DFT results

Task: estimate the DFT (r2SCAN) result for the lead zinc tin selenide Pb$_{2}$ZnSn$_{3}$Se$_{6}$ (C2/m, monoclinic) (remark: doubtful).
Answer: CBM effective mass 0.18 mₑ